At the LAK level, N5Nb2Ti3 in No. 166 shows a calculated VBM–CBM gap of 0.00 eV.